{"formula": "Si-Cl bond cleavage in Si(SiH3)3-Cl (cluster model of halogen-etched Si) by aqueous HF2⁻", "case": "plus 2 explicit H2O, etchant conc. 1 M, proceeding associatively", "xc": "B3LYP-D4/C-PCM", "remark": "this method missed its lab check; rough, as its top isn't a saddle", "Gibbs free energy increase at 25 °C between the two points that define the ωB97M-V barrier [kJ mol⁻¹]": 29.5}
{"formula": "wet-etch cleavage of the Si-C bond of Si(OH)3-CF3 by F⁻ in water (cluster stand-in for an as-deposited or plasma-exposed low-k film)", "case": "plus 3 explicit H2O, etchant conc. 1 M, proceeding associatively", "xc": "B3LYP-D4/C-PCM", "remark": "this method missed its lab check", "Gibbs free energy increase at 25 °C between the two points that define the ωB97M-V barrier [kJ mol⁻¹]": 65.9}
{"formula": "the aqueous cleavage of the Ga-N bond of Ga(NH2)2(NH3)-NHGa(NH2)2(NH3) (a cluster model of GaN) by HF with H3O⁺", "case": "3 further explicit waters, etchant at 1 mol/L, its parts already together, a path on which the metal first binds the new group", "xc": "B3LYP-D4/C-PCM", "remark": "this method missed its lab check; the metal has fewer neighbors than in many solids, so may react far more easily than its film; the metal may hold too few waters; ωB97M-V's barriers on metals are below measured ones; forms with a further bridge, which can be much lower, were left out", "Gibbs free energy increase at 25 °C between the two points that define the ωB97M-V barrier [kJ mol⁻¹]": 68.2}
{"formula": "the aqueous cleavage of the Si-O bond of SiF3-OB(OH)2 (a cluster model of borosilicate glass) by acid hydrolysis with H3O⁺", "case": "3 further explicit waters, etchant at 1 mol/L, associative path", "xc": "B3LYP-D4/C-PCM", "remark": "this method missed its lab check; probably too high, as the hydronium must stay beside the bond", "Gibbs free energy increase at 25 °C between the two points that define the ωB97M-V barrier [kJ mol⁻¹]": 52.2}
{"formula": "H3PO4-promoted Si–N hydrolysis of the silicon nitride model cluster Si(NH2)2F-NHSiH3 in water", "case": "plus 3 explicit H2O, etchant conc. 1 M, proceeding associatively", "xc": "B3LYP-D4/C-PCM", "remark": "this method missed its lab check; probably overstates the barrier, as another protonated group would leave first; another of the molecules may react from a side branch more easily; ωB97M-V's Si-N barriers are far below those from measured etch rates", "Gibbs free energy increase at 25 °C between the two points that define the ωB97M-V barrier [kJ mol⁻¹]": 59.3}
{"formula": "aqueous cleavage of the Si-H bond of SiH-H on an edge of a ten-atom cage cut from silicon and capped with H, as on a (100) face (a cluster model of silicon) by water (helped by H3PO4)", "case": "3 additional explicit water molecules, 1 M etchant, direct pathway without adduct formation", "xc": "B3LYP-D4/C-PCM", "remark": "this method missed its lab check", "Gibbs free energy increase at 25 °C between the two points that define the ωB97M-V barrier [kJ mol⁻¹]": 142.5}
{"formula": "the aqueous cleavage of the B-O bond of BF2-OSi(OH)3 (a cluster model of borosilicate glass) by HF with H3PO4", "case": "3 further explicit waters, etchant at 1 mol/L, its parts already together, associative path", "xc": "B3LYP-D4/C-PCM", "remark": "this method missed its lab check; rough, as its top isn't a saddle", "Gibbs free energy increase at 25 °C between the two points that define the ωB97M-V barrier [kJ mol⁻¹]": 93.9}
{"formula": "H3O⁺-mediated Y–O bond hydrolysis in Y(OH)2(H2O)–OY(OH)2(H2O) (Y2O3 cluster model) in aqueous solution", "case": "explicit solvation by 3 extra waters, 1 molar etchant, hydrolytic mechanism", "xc": "B3LYP-D4/C-PCM", "remark": "this method missed its lab check; the metal has fewer neighbors than in many solids, so may react far more easily than its film; the metal may hold too few waters; ωB97M-V's barriers on metals are below measured ones; forms with a further bridge, which can be much lower, were left out", "Gibbs free energy increase at 25 °C between the two points that define the ωB97M-V barrier [kJ mol⁻¹]": 36.6}
{"formula": "acid-mediated hydrolysis of the silicon–chlorine bond by aqueous H3O⁺ on a halogen-etched silicon surface modeled as a Si(SiH3)3–Cl cluster", "case": "6 additional explicit water molecules, 1 M etchant, direct pathway without adduct formation", "xc": "B3LYP-D4/C-PCM", "remark": "this method missed its lab check; probably too high, as the hydronium must stay beside the bond", "Gibbs free energy increase at 25 °C between the two points that define the ωB97M-V barrier [kJ mol⁻¹]": 55.7}
{"formula": "the aqueous cleavage of the In-O bond of In(OH)2(H2O)-OZn(OH)(H2O)2 (a cluster model of an oxide of In, Ga, Zn or Sn, such as IGZO or ITO) by oxalic acid", "case": "3 further explicit waters, etchant at 1 mol/L, a path on which the metal first binds the new group", "xc": "B3LYP-D4/C-PCM", "remark": "this method missed its lab check; the metal has fewer neighbors than in many solids, so may react far more easily than its film; the metal may hold too few waters; ωB97M-V's barriers on metals are below measured ones; forms with a further bridge, which can be much lower, were left out", "Gibbs free energy increase at 25 °C between the two points that define the ωB97M-V barrier [kJ mol⁻¹]": 46.1}
{"formula": "the aqueous cleavage of the Si-O bond of Si(NH2)(OH)2-OSiH3 (a cluster model of silicon oxynitride) by HF with HCl", "case": "3 further explicit waters, etchant at 1 mol/L, its parts already together, associative path", "xc": "B3LYP-D4/C-PCM", "remark": "this method missed its lab check; probably overstates the barrier, as another protonated group would leave first", "Gibbs free energy increase at 25 °C between the two points that define the ωB97M-V barrier [kJ mol⁻¹]": 38.7}
{"formula": "oxidation by aqueous H2O2 of the Si–Si bond in silicon modeled as a SiH(SiH3)2–SiH3 cluster", "case": "stepwise oxidative pathway, 1 M etchant, 6 added explicit waters", "xc": "B3LYP-D4/C-PCM", "remark": "this method missed its lab check", "Gibbs free energy increase at 25 °C between the two points that define the ωB97M-V barrier [kJ mol⁻¹]": 118.3}
{"formula": "the aqueous cleavage of the Si-O bond of Si(CH3)2-O in the ring Si(CH3)2O(SiH2O)2 (a cluster model of a low-k organosilicate) by HF with H3O⁺", "case": "3 further explicit waters, etchant at 1 mol/L, its parts already together, direct path with no adduct", "xc": "B3LYP-D4/C-PCM", "remark": "this method missed its lab check", "Gibbs free energy increase at 25 °C between the two points that define the ωB97M-V barrier [kJ mol⁻¹]": 95.1}
{"formula": "aqueous Al(NH2)2(NH3)-NHAl(NH2)2(NH3) + HF reaction (Al–N cleavage, AlN cluster model)", "case": "microsolvated by 3 extra waters, 1 mol/L etchant, metal binds the entering ligand first", "xc": "B3LYP-D4/C-PCM", "remark": "this method missed its lab check; the metal has fewer neighbors than in many solids, so may react far more easily than its film; the metal may hold too few waters; ωB97M-V's barriers on metals are below measured ones; forms with a further bridge, which can be much lower, were left out", "Gibbs free energy increase at 25 °C between the two points that define the ωB97M-V barrier [kJ mol⁻¹]": 45.4}
{"formula": "Si–Si bond cleavage in the silicon cluster model SiH3-SiH3 by HF in water", "case": "plus 6 explicit H2O, etchant conc. 1 M, proceeding associatively", "xc": "B3LYP-D4/C-PCM", "remark": "this method missed its lab check", "Gibbs free energy increase at 25 °C between the two points that define the ωB97M-V barrier [kJ mol⁻¹]": 117.2}
{"formula": "the aqueous cleavage of the Ge-Ge bond of Ge(GeH3)(OH)2-GeH3 (a cluster model of germanium) by OH⁻", "case": "1 further explicit water, etchant at 1 mol/L, associative path", "xc": "B3LYP-D4/C-PCM", "remark": "this method missed its lab check; with so few waters the barrier may be far off; ωB97M-V's barriers for Ge and SiGe are far above those from measured etch rates", "Gibbs free energy increase at 25 °C between the two points that define the ωB97M-V barrier [kJ mol⁻¹]": 70.6}